clean (001) face of HfO2 in the monoclinic phase, O atom (bonded to C, and to Hf of the surface) of intact adsorbed Mo(CO)6, θ = 0.95 nm⁻² | r²SCAN ΔSCF on r²SCAN+rVV10 geometries (remark: not checked against measurements; the surface is metastable, as it has a lower form; a bond of the surface opens) | core-level O 1s binding-energy shift (relative to O bonded to C in gaseous hexacarbonylmolybdenum): -1.25 eV | initial-state part of the O 1s shift (relative to O bonded to C in gaseous hexacarbonylmolybdenum): -0.01 eV | final-state (screening) part of the O 1s shift (relative to O bonded to C in gaseous hexacarbonylmolybdenum): -1.24 eV
monoclinic ZrO2, La_Zr–Y_Zr pair, charge 0, atom: O with 2 Zr at 2.00 to 2.12 Å and 1 La at 2.23 Å, 2.2 Å from the defect | HSE06 ΔSCF on r²SCAN geometries (remark: such values missed their lab check) | core-level O 1s binding-energy shift (relative to the same site in the perfect crystal): -0.30 eV | core-level O 1s binding-energy shift (relative to the mean over O's sites in the perfect crystal): -0.55 eV
α-quartz SiO2 (P3221), Mg_Si–Zr_Si pair, charge -2, atom: O with 1 Zr at 1.84 Å and 1 Mg at 1.92 Å, 1.8 Å from the defect | r²SCAN ΔSCF (remark: such values missed their lab check) | core-level O 1s binding-energy shift (relative to the perfect crystal): -4.91 eV | initial-state part of the O 1s shift (relative to the perfect crystal): -3.75 eV | final-state (screening) part of the O 1s shift (relative to the perfect crystal): -1.16 eV
amorphous In-Ga-Zn oxide (In:Ga:Zn = 3:2:1), random atom, defect-free | r²SCAN ΔSCF (remark: not checked against measurements; a learned potential made the glass) | core-level O 1s binding-energy shift (relative to its element's mean in the defect-free film, mean over 64 sites): -0.05 eV | core-level O 1s binding-energy shift (relative to its element's mean in the defect-free film, lowest of 64 sites): -0.89 eV | core-level O 1s binding-energy shift (relative to its element's mean in the defect-free film, highest of 64 sites): 0.66 eV | scatter (1σ) of the core-level O 1s binding-energy shift (over 64 sites): 0.36 eV | core-level O 1s binding-energy shift (relative to its element's mean in the defect-free film, mean over the 16 sites where it's bonded to 2 In and 1 Ga): -0.07 eV | core-level O 1s binding-energy shift (relative to its element's mean in the defect-free film, mean over the 6 sites where it's bonded to 2 In and 2 Ga): 0.31 eV